Q: What does r2SCAN+rVV10 give for 2H-MoSe2 (P63/mmc) with Mn on 4.17% of the Mo sites (6.7×10²⁰ cm⁻³) (bulk layered crystal, periodic array of neutral dopants, at the undoped r2SCAN+rVV10 lattice, a competing form, site symmetry -6m2) (remark: not checked against measurements)?
A: The ΔE relative to the preferred form with site symmetry mm2 is 0.07 eV, the avg. NN bond length at the Mn atom is 2.452 Å, the Mn off-centering distance is 0.00 Å and the spin magnetic moment per dopant atom is 1 Bohr magnetons.

Q: What does HSE06 give for a vacancy on the Ga site near the interface of SiO2 on both polar surfaces of GaN (depth 3.3 Å in GaN, interface 1 = Ga-polar (0001) GaN meeting SiO2, 4 N nearest neighbours) (remark: one site in one model; the defect moves or rebonds away from this site; a broken-symmetry spin state; this method missed its lab check)?
A: The defect effective U parameter centered on charge state +2 is 0.33 eV and the defect effective U parameter centered on charge state +1 is -0.59 eV.

Q: What does rev-vdW-DF2//r2SCAN+rVV10 give for AlN(0001), with OH on three in four of the top Al atoms and H2O on the rest, after adsorbing 4.0 HF per nm² (1.00 nm² cell) (remark: a rebuilt layer, which a real surface needn't reach; the polar slab has an unscreened field; the starting surface has a lower form)?
A: The ΔV_vac relative to the unmodified surface, referenced to the bulk-like potential in the slab interior is 0.71 eV.

Task: estimate the r2SCAN on r2SCAN+rVV10 geometries result for a surface O atom (bonded to H and Zr, and to Hf of the adsorbate; 0.4 Å above the adsorbate-free surface's top heavy atom) beside intact adsorbed HfCp(NMe2)3 on surface-hydroxylated m-ZrO2(-111) (4.5 OH_br/nm²) (θ = 0.75 nm⁻²) (remark: partly dissociated, with a bond stretched by over 18%; at best metastable, as a reacted form is lower; a bond of the surface opens).
Answer: O Bader charge (ground state) -1.37 e and atoms-in-molecules (AIM) charge on O with the core vacancy present and its charge counted -0.87 e

Task: estimate the HSE06 on r2SCAN+rVV10 geometries result for monoclinic (P21/c) HfO2 with N on 3.12% of the anion sites and compensating vacancies on 1.56% of the O sites (clamped to the polar phase's (001) plane at 0% biaxial strain, in its own lowest orientation, Hf32O61N2 cell) (remark: not checked against measurements).
Answer: HOMO energy relative to the polar Pca2_1 film, anion-aligned -0.04 eV and ΔEC relative to the polar Pca21 film (aligned at the anions) 0.13 eV

Task: estimate the PBEsol result for B diffusion along the coincidence interface of Rh(111) with N-terminated WC-type TaN(0001) (matched at 16:13 surface cells, rotated by 13.9°, TaN strained by 1.5% and 1.5%) (remark: the same calculation in r2SCAN missed its lab check; an idealized interface).
Answer: segregation energy referenced to the solute's lowest-energy site in bulk Rh (negative values favor segregation) -0.27 eV

Task: estimate the PBEsol result for an NbOI2-type monolayer of HfOI2 (in a form with no polar shift, on the polar form's lattice) (remark: not checked against measurements; it has no polar well).
Answer: energy difference ΔE (this structure minus the polar one) 0.0 meV per 8-atom cell

Q: What does r2SCAN give for Ge on Si's site next to interstitial Fe in diamond cubic Si [Fd-3m] (net spin 3 μB at charge +1 and 2 μB at charge 0) (remark: the pair isn't bound at some charges; from an extrapolated curve; such barriers missed their lab check, and real ones can be far lower)?
A: The classical activation energy for electron capture at charge +1, from the CC diagram is 1.03 eV and the classical thermal barrier for hole capture from the 1D configuration-coordinate model, starting charge state 0 is 0.03 eV.